Simulation summary

* trigonal SnB₂O₃F₂ (P31m, #157): r2SCAN+rVV10 dω/dP of the highest-frequency phonon -9.2 cm-1/GPa, Grueneisen coefficient of the highest-lying vibrational mode -0.54, γ_min for phonon modes with ω ≥ 50 cm-1 -0.58, elastic bulk modulus 60 GPa
* hexagonal Zr₅InPb₃ (P6₃/mcm, #193): DFT (r2SCAN) dω/dP of the highest-frequency phonon 3.4 cm-1/GPa, Grueneisen coefficient of the highest-lying vibrational mode 1.51, γ_min for phonon modes with ω ≥ 50 cm-1 0.9, elastic bulk modulus 104 GPa
* monoclinic CsFeI₃ (C2/c, #15): r2SCAN+U+rVV10 dω/dP of the highest-frequency phonon 7.0 cm-1/GPa, Grueneisen coefficient of the highest-lying vibrational mode 0.62, γ_min for phonon modes with ω ≥ 50 cm-1 0.5, elastic bulk modulus 16 GPa
* hexagonal GaTi₄N₃ (P6₃/mmc, #194): DFT (r2SCAN) dω/dP of the highest-frequency phonon 3.7 cm-1/GPa, Grueneisen coefficient of the highest-lying vibrational mode 1.32, γ_min for phonon modes with ω ≥ 50 cm-1 1.23, elastic bulk modulus 216 GPa
* SbSiTe3 (R-3): r2SCAN+rVV10 dω/dP of the highest-frequency phonon 3.4 cm-1/GPa, Grueneisen coefficient of the highest-lying vibrational mode 0.15, γ_min for phonon modes with ω ≥ 50 cm-1 0.1, elastic bulk modulus 22 GPa
* cubic Dy₃InN (Pm3̄m, #221): DFT (r2SCAN) dω/dP of the highest-frequency phonon 8.0 cm-1/GPa, Grueneisen coefficient of the highest-lying vibrational mode 1.87, γ_min for phonon modes with ω ≥ 50 cm-1 0.7, elastic bulk modulus 96 GPa
* kesterite AgCuZnSnSe₄: r2SCAN+rVV10 dω/dP of the highest-frequency phonon 5.8 cm-1/GPa, Grueneisen coefficient of the highest-lying vibrational mode 1.61, γ_min for phonon modes with ω ≥ 50 cm-1 -0.7, elastic bulk modulus 62 GPa
* monoclinic Ba₂LaTaO₆ (C2/m, #12): DFT (r2SCAN) dω/dP of the highest-frequency phonon 6.2 cm-1/GPa, Grueneisen coefficient of the highest-lying vibrational mode 1.04, γ_min for phonon modes with ω ≥ 50 cm-1 0.0, elastic bulk modulus 131 GPa